- H-terminated Ge(001)-(2×1), reaction Ga(CH3)3(g) + H* → Ga(CH3)2* + CH4(g) (exchange with a surface group; the two bonds swap partners) at a surface Sn atom next to Ge, 2.56 nm² surface cell: r2SCAN+rVV10 length of the new Ga-Sn bond in the product 2.64 Å